Calculated properties

Compound & Case & Theory & Remark & Electrons lost by Y according to Bader charge analysis [e] & net magnetic moment (spin) [μ_B] \\
\hline
interstitial Y in amorphous SiO2 & charge +2, mean over cells' lowest sites & r²SCAN & a learned potential made the glass; charge or spin leaves the guest in some cells & 2.16 & 1 \\